Crystal	Symmetry	Case	Functional	Remark	Result
WCu₅	R32	-	HSE06	doubtful: the cells may be in different spin or electronic states, so their differences needn't come from the stated change	average DOS within approximately ±0.2 eV of the Fermi level 0.311 states/eV per atom
Mg₂YCo₂	I4/mmm	-	r²SCAN	-	average DOS within approximately ±0.2 eV of the Fermi level 0.830 states/eV per atom; spin polarization ratio near the Fermi energy -35.95 %; largest local magnetic moment (spin contribution) 1.643 μ_B
ZrRu₃Si₂	P6/mmm	-	HSE06	-	average DOS within approximately ±0.2 eV of the Fermi level 0.458 states/eV per atom; shear modulus (VRH average) 118.1 GPa; E_VRH 303.5 GPa; stiffness matrix element C11 367.3 GPa; stiffness matrix element C12 132.7 GPa; stiffness matrix element C13 181.7 GPa
fluorite-type PtGa₂	Fm-3m	-	r²SCAN	-	average DOS within approximately ±0.2 eV of the Fermi level 0.355 states/eV per atom; ⟨v_F⟩ 11.31 10⁵ m/s; Drude plasma energy ħω_p averaged over directions 8.492 eV; orientationally averaged ρλ figure of merit 8.096 10⁻¹⁶ Ω m²
HfTa₂Ge₂Si₄	C222	-	OFR2	-	average DOS within approximately ±0.2 eV of the Fermi level 0.212 states/eV per atom
LaNi₂SbAs	Cmcm	-	HSE06	-	average DOS within approximately ±0.2 eV of the Fermi level 0.303 states/eV per atom
VMoN2	Pnnm	-	OFR2	-	average DOS within approximately ±0.2 eV of the Fermi level 0.480 states/eV per atom
YGaH6	R-3m	-	HSE06	-	average DOS within approximately ±0.2 eV of the Fermi level 0.048 states/eV per atom
Ta₂Ti₂GeSi	P4mm	+0.75% shear deformation between [110] and [001]	r²SCAN	-	average DOS within approximately ±0.2 eV of the Fermi level 0.518 states/eV per atom; strain energy per atom 0.219 meV/atom; τ 0.563 GPa
CaGd₂InS	P4/mmm	-	GGA-PBEsol	not the ground state	average DOS within approximately ±0.2 eV of the Fermi level 1.064 states/eV per atom; spin polarization ratio near the Fermi energy -59.81 %; shear modulus (VRH average) 34.48 GPa; E_VRH 85.45 GPa; stiffness matrix element C11 152.1 GPa; stiffness matrix element C12 11.12 GPa
Ti₂TaN₃	Immm	-	GGA-PBEsol	-	average DOS within approximately ±0.2 eV of the Fermi level 0.407 states/eV per atom; shear modulus (VRH average) 188.0 GPa; E_VRH 470.8 GPa; Drude plasma energy ħω_p averaged over directions 8.736 eV; orientationally averaged ρλ figure of merit 5.341 10⁻¹⁶ Ω m²; Poisson's ratio ν_H in the Hill approximation 0.252
Nb₄AlC₂As	P-6m2	-	r²SCAN	-	average DOS within approximately ±0.2 eV of the Fermi level 0.359 states/eV per atom
Au2InSn3	P-4m2	-	SOGGA	-	average DOS within approximately ±0.2 eV of the Fermi level 0.363 states/eV per atom
ZrAgAl	P-6m2	-1.5% strain applied along the [0001] axis	LAK	-	average DOS within approximately ±0.2 eV of the Fermi level 0.570 states/eV per atom; ⟨v_F⟩ 3.963 10⁵ m/s; strain energy per atom 0.837 meV/atom; axial stress under uniaxial loading (tensile positive) -1.238 GPa
Nb₃CN₂	I4/mmm	-	LAK	-	average DOS within approximately ±0.2 eV of the Fermi level 0.459 states/eV per atom
Mn2CoZn	P4mm	at 10 GPa	PBEsol+SOC	-	average DOS within approximately ±0.2 eV of the Fermi level 0.934 states/eV per atom; largest local magnetic moment (spin contribution) 2.834 μ_B; largest absolute orbital contribution to an atom's magnetic moment 0.043 μ_B
BaVN₂	P4/nmm	-	r²SCAN	-	average DOS within approximately ±0.2 eV of the Fermi level 0.693 states/eV per atom
LaYSn₂	Amm2	-	r²SCAN	-	average DOS within approximately ±0.2 eV of the Fermi level 0.630 states/eV per atom; ⟨v_F⟩ 3.859 10⁵ m/s; Drude plasma energy ħω_p averaged over directions 3.094 eV; orientationally averaged ρλ figure of merit 22.40 10⁻¹⁶ Ω m²
K₂RuO₂F	P-3m1	-	r²SCAN	-	average DOS within approximately ±0.2 eV of the Fermi level 0.452 states/eV per atom; spin polarization ratio near the Fermi energy -97.19 %; largest local magnetic moment (spin contribution) 0.667 μ_B
YScTi	I4mm	-	MS-PBEl	-	average DOS within approximately ±0.2 eV of the Fermi level 1.674 states/eV per atom; ⟨v_F⟩ 2.082 10⁵ m/s
In3Se	R-3m	-	HSE06	-	average DOS within approximately ±0.2 eV of the Fermi level 0.314 states/eV per atom; ⟨v_F⟩ 9.693 10⁵ m/s
HfSeTe	P3m1	at 6 GPa	BEEF-vdW	-	average DOS within approximately ±0.2 eV of the Fermi level 0.266 states/eV per atom
Ba₂IrO₄	I4/mmm	+1% (110) biaxial strain, out-of-plane dimension fixed	HSE06	-	average DOS within approximately ±0.2 eV of the Fermi level 0.404 states/eV per atom; strain energy per atom 2.581 meV/atom; direction-averaged in-plane stress σ_ip (positive for tension) 2.573 GPa
MoAlOCl₄	C2	in the unit cell of MoTlOCl₄	rVV10	-	average DOS within approximately ±0.2 eV of the Fermi level 0.087 states/eV per atom; spin polarization ratio near the Fermi energy 99.59 %; largest local magnetic moment (spin contribution) 1.849 μ_B